Computed values

tetragonal Ta5B3 [I4/mcm] by r²SCAN -> volume 13.2 Å³ per atom
monoclinic Ba2Sb2Te5 [P2_1/c] by r²SCAN -> bulk modulus 18 GPa
tetragonal Sc5MgSi [P4/mmm] by r²SCAN -> density 2.82 g/cm³, energy above competing phases 140 meV/atom, cohesive energy 3.97 eV/atom, states at Fermi level 0.79 per eV per atom
trigonal TaB6 [P3m1], no spin by r²SCAN -> volume 8.6 Å³ per atom